First-principles data

HSE06 run on w-aluminum nitride, Mo substitutional on Al (MoAl), charge 0, spin 1/2, about Cs symmetry, nucleus: Mo with 5 N at 1.98 to 2.63 Å, part of the defect and with the most spin (remark: transition-metal guests' couplings missed their lab check; the ground state is unsure; the orbital term is left out, and may be large) finished: isotropic ⁹⁵Mo hyperfine coupling a = 75.8 MHz, axial ⁹⁵Mo hyperfine coupling b (A∥ = a + 2b) = 26.6 MHz